According to LDA, Re substituting for Au in Au (Im-3m) (1 in 32) has a density of electronic states g(E) within roughly 0.4 eV on either side of the Fermi level of 0.359 states/eV per atom, a spin polarisation near the Fermi level of 2.53 %, a total magnetic moment per cell of 2.517 μ_B and a largest atomic spin magnetic moment of 1.694 μ_B.